First-principles data

Within rev-vdW-DF2, an ordered monolayer of the alkyne C14H26 (R-C≡CH → RCC* + ½ H2, R = dodecyl) on (110) face of bare molybdenum (3.58 molecules per square nanometre, with 1 in the computational cell) (remark: this kind of calculation missed its lab check; such tilts were far too large) is found to have a θ_tilt of the chains (vs surface normal) of 49 °.
Within HISS, one H substituting for O in amorphous InGaZnO₄ (mean of the values at the individual sites) (remark: a learned potential made the glass; not checked against measurements; leaves out levels buried in the valence band, so may be too shallow; some of its traps are shallow in r2SCAN, and may ionise in a larger cell) is found to have an occupied KS defect level relative to the CBM, charge state -1 of -1.25 eV.
Within B2GP-PLYP-D3(BJ)//ωB97X-D3(BJ), H atom loss from gaseous SnH₃(SH) to form SnH₂(SH) (remark: not checked against measurements) is found to have a BDE at 0 K of 3.01 eV.
Within ωB97M-V//r2SCAN+rVV10, the reaction [C2H3O2]* + AlMe2(OiPr) → Me* + [C2H3O2]AlMe(OiPr)* (AlMe2(OiPr) = isopropoxodimethylaluminium) at a full inhibitor layer of acetic acid (bound by AcOH + OH* → C2H3O2* + H2O; 5.4 per nm²), less one molecule per cell, on a-Al₂O₃ with a surface OH coverage of 7.2 per nm² (supercell area of 1.11 nm²) (remark: not checked against measurements; one patch of a glass that a learned potential made; the reference layer relaxed to a lower form; the slab has a lower form) is found to have an energy of the adsorbed products relative to the separated reactants of -0.44 eV.
the P–Tc pair (neutral atoms, isolated) (spin-polarized (unrestricted), lowest state found) was studied in scalar-relativistic MP2 (remark: unlike r2SCAN's), where its excess of α over β electrons at an interatomic distance of 0.9 Å equals 0.00, its excess of α over β electrons at an interatomic distance of 1.3 Å equals 0.00, its excess of α over β electrons at an interatomic distance of 1.8 Å equals 0.00 and its excess of α over β electrons at an interatomic distance of 2 Å equals 0.00.
SiH₃N(CH₃)₂* on Si-terminated C54-TiSi₂(111) was studied in rev-vdW-DF2 (remark: this method missed its lab check on binding energies; some starts fell apart, so it may be short-lived), where its G_ads (harmonic), 10 Pa, 200 °C equals 0.34 eV, its G_ads (harmonic), 10 Pa, 300 °C equals 0.63 eV and its G_ads (harmonic), 10 Pa, 400 °C equals 0.90 eV.
Within rev-vdW-DF2, Cp adsorbed on Al/Sc-terminated Al3Sc(111) is found to have a minimum bond length from adsorbed-species carbon to surface scandium of 2.53 Å and a C–C bond length in the adsorbate of 1.42 Å.
The band of the C-H stretch of CH2 bonded to C and N (mixed with the symmetric C-H stretch of CH3 bonded to N; antisymmetric C-H stretch of CH2 bonded to C and N; the lower in wavenumber of 2 such; one mode per cell) at the reacting site after the step Ge-H* + Hf(NEtMe)4 → Ge-Hf(NEtMe)3* + HNEtMe on Ge(100)-(2×1), with one H on each dimer atom (1.3 nm² cell) was studied in GGA-PBEsol (remark: the product may have lower forms), where its d_avg of the bonds involved in the stretching mode equals 1.113 Å.
The reaction H* + H* → H2(g) (recombinative desorption) at the two atoms of one dimer (Si-H and Ge-H) on 2×1-reconstructed Si(001), otherwise Cl-terminated (surface supercell of 2.36 nm²) was studied in rev-vdW-DF2//r2SCAN+rVV10 (remark: r2SCAN+rVV10 missed its lab check on barriers; a higher saddle may lie on the way; other bonds change too; the surface rearranged as it relaxed), where its activation barrier equals 2.03 eV and its barrier for the back reaction of the adsorbed products equals 0.60 eV.
Within r2SCAN-D4/SMD//B3LYP-D4, Si–O bond cleavage in the silicon oxynitride cluster model Si(NHSiH₃)₂(OH)-OSiH₃ by H₃PO₄ in aqueous solution (microsolvated by 3 extra waters, 1 mol/L etchant, associative route) (remark: this method missed its lab check) is found to have a ΔGRC relative to isolated reactants (T = 25 °C) of 8.4 kJ/mol, a ΔG‡(TS1) vs. separated reactants (Si–O formation, 25 °C) of 44.0 kJ/mol, a Gibbs free energy of the first intermediate (adduct) relative to the separated reactants at 25 °C of 8.1 kJ/mol, a ΔG(separated reactants → TS2) at 25 °C (H transfer) of 16.4 kJ/mol, a ΔG(IM2) relative to isolated reactants (adduct, T = 25 °C) of -0.5 kJ/mol and a Gibbs free energy of TS3 (Si-O bond formation) relative to the separated reactants at 25 °C of 40.4 kJ/mol.
WOCl₄ + CH₃ → WOCl₃ + CH₃Cl (abstraction, gas phase) was studied in PBE0-D3(BJ)//ωB97X-D3(BJ) (remark: the same calculation in ωB97M-V missed its lab check on activation energies; strong spin-orbit coupling is left out), where its H(TS) − H(separated reactants) at 298 K on the doublet (S = 1/2) surface equals -3.8 kJ/mol.
Within optB88-vdW//rev-vdW-DF2, the reaction cyclo[CH(SiH)CHCHCHCH]* → (Cp)* + SiH* on Ni/Si-terminated NiSi(111) (remark: not checked against measurements) is found to have an energy of reaction with all species adsorbed separately of -0.91 eV.
A Cl-for-O substitution (Cl_O) in C-type scandium sesquioxide was studied in r2SCAN with HSE06 band edges (remark: the host's gap may be too narrow; the carriers probably lie mostly on the host's atoms; this method missed its lab check), where its charge-state transition level (+1/0) referenced to the VBM equals 4.88 eV, its charge-state transition level (+1/0) under the CBM equals 0.81 eV, its charge-state transition level (0/-1) referenced to the VBM equals 5.18 eV and its charge-state transition level (0/-1) under the CBM equals 0.51 eV.
The etch step *HfCl3 + *O + HF(g) + H2O(g) → *HfCl3-F + *O-H + H2O(g) (HF splitting its H-F bond over HfCl3 and O, with H2O as the proton's relay) on monoclinic HfO₂(1̄11) after chlorination, carrying 2.3 terminal Cl/nm² and 6.9 bridging Cl/nm² (cell area 1.31 nm²) was studied in ωB97M-V//r2SCAN+rVV10 (remark: not checked against measurements; a barrierless path may exist; a higher saddle may lie on the way; a lower path may exist; includes the strain of a crowded layer; the products lie above the transition state; the saddle covers only a later part of the step), where its activation energy from the initial state equals 1.12 eV and its energy of the TS referenced to the separated reactants equals 0.25 eV.
Interstitial F in 2H-MoSe2 (P63/mmc) (with the pure elements as reservoirs) was studied in r2SCAN+rVV10 with HSE06 band edges (remark: a lower state may be missing; not checked against measurements), where its defect formation energy at mid-gap equals -1.30 eV and its most stable charge state with the Fermi level at midgap equals -1 e.
the reaction Ru(Me-amd)2(CO)2* → Ru(CH3NC(CH3)NCH2)(Me-amd)(CO)2* + H* on Ru/Si-terminated CsCl-type RuSi(110) (Me-amd: N,N'-dimethylacetamidinate) was studied in harmonic transition-state theory on rev-vdW-DF2 (remark: this method missed its lab check on barriers; no saddle, and the path may rise further), where its log10 of the forward rate constant in s⁻¹ at 200 °C equals 6.7, its log10 of the forward rate constant in s⁻¹ at 300 °C equals 7.7, its log10 of the forward rate constant in s⁻¹ at 400 °C equals 8.4, its log10 kb (s⁻¹ per site, unit coverages) at 300 °C equals -3.6 and its log10 of the reactive sticking coefficient at 300 °C equals -3.6.
The reaction AsH3(g) + Cl* → AsH2* + HCl(g) (exchange with a surface group; the two bonds swap partners) at a surface Si atom on Si(111) with chlorine termination (simulation cell of area 1.15 nm²) was studied in r2SCAN+rVV10, where its change in zero-point energy from the adsorbed initial state to the transition state equals -0.01 eV, its change in zero-point energy from the separated reactants to the transition state equals 0.01 eV, its ZPE correction to the pre-reaction adsorption energy equals 0.02 eV and its reaction zero-point energy change ΔZPE (infinitely separated reactants to infinitely separated products) equals -0.01 eV.
An ordered substitutional alloy with C occupying 1/8 of the Al sites in AlN (aluminium nitride) (P6₃mc) (hexagonal wurtzite, P3m1-symmetric Al₇CN₈ cell with no net charge, shear deformation in the (101̄0)[1̄21̄0] system, otherwise stress-free) was studied in r²SCAN (remark: run without spin, though a magnetic state lies lower at the highest stress), where its shear force per unit deformed area at 1.4% shear strain equals 1.70 GPa, its shear force per unit deformed area at 3.5% shear strain equals 4.23 GPa, its shear force per unit deformed area at 7% shear strain equals 8.29 GPa, its shear force per unit deformed area at 10.5% shear strain equals 12.1 GPa, its shear force per unit deformed area at 14% shear strain equals 15.3 GPa and its shear force per unit deformed area at 17.5% shear strain equals 17.9 GPa.
a short-circuited Ru(0001)/Hf₀.₅Zr₀.₅O₂(111)/Ru(0001) capacitor with a polar Pca2_1 film (6 cation planes thick, ordered alloy, hcp Ru strained to fit the film, abrupt single-domain model, polarization counted from cubic fluorite, with 1/2 O removed and 1/2 F added for each outermost cation at its top interface, polarized toward the top interface) was studied in RPBE on r2SCAN+rVV10 geometries (remark: not checked against measurements; includes any change in the interface's reconstruction), where its energy change from the stoichiometric interface (relative to O2 and F2 at 0 K, uncorrected) equals -0.09 eV per O replaced.
the reaction 3 Al(CH3CH(CH2)CH3)3(g) + 4 Ti(CH3)Cl3(g) → Al3Ti(s) + 3 TiCl4(g) + 5/2 CH3CH(CH3)CH3(g) + 13/2 CH3C(CH2)CH3(g) + 4 CH4(g) was studied in optB88-vdW//rev-vdW-DF2 (remark: this method missed its lab check, putting depositions too far uphill), where its electronic energy of reaction equals -0.85 eV, its reaction free energy at 200 °C with each gas at 1 bar equals -6.86 eV, its reaction free energy at 300 °C with each gas at 1 bar equals -8.04 eV and its reaction free energy at 400 °C with each gas at 1 bar equals -9.19 eV.
An N atom (bonded to 2 C and Al; accepting an H bond from O) of intact adsorbed Al(NMe2)3 on amorphous SiO2 with 4.1 OH per nm² (coverage 0.69 per nm²) was studied in r2SCAN ΔSCF on r2SCAN+rVV10 geometries (remark: not checked against measurements; one small patch, and a learned potential made the glass; the surface is metastable, as it has a lower form; at best metastable, as a reacted form is lower), where its N 1s ΔBE vs. N bonded to 2 C and Al in the gas-phase TDMAA monomer equals 0.58 eV, its initial-state part of the N 1s shift (relative to N bonded to 2 C and Al in gaseous Al(NMe2)3) equals 1.23 eV and its final-state (screening) part of the N 1s shift (relative to N bonded to 2 C and Al in gaseous Al(NMe2)3) equals -0.65 eV.
a free-standing (100) slab of tetragonal (P42/nmc) Hf₀.₅Zr₀.₅O₂ with 8 cation layers (indexing cell: 3.6 × 3.6 × 5.2 Å, cation order: alternating Hf/Zr planes, biaxial strain: +3%, adsorbates: none) was studied in one-shot HSE06 on r2SCAN+rVV10 orbitals and geometries (remark: not checked against measurements; it may have no barrier to the lower form; only metastable; the k-mesh can miss a band edge), where its EA (bulk band edge, mean of both faces) equals 1.72 eV.
gaseous SnOBr⁻ (anion of: bromooxotin) was studied in ωB97M-V//ωB97X-D3(BJ), where its ground state multiplicity M equals 1.
Zr on Al's site paired with interstitial Al in Zr4Al3 (P6/mmm) (lowest such form found) was studied in PBEsol + dilute-defect thermodynamics with r2SCAN vibrations (remark: not checked against measurements), where its log10 of the equilibrium defect concentration per lattice site at 400 °C in the stoichiometric crystal equals -31.1, its log₁₀ of the thermal-equilibrium defect concentration per lattice site at 400 °C for an 0.2 at.% Al excess equals -34.1 and its log₁₀ of the thermal-equilibrium defect concentration per lattice site at 400 °C for an 0.2 at.% Zr excess equals -28.2.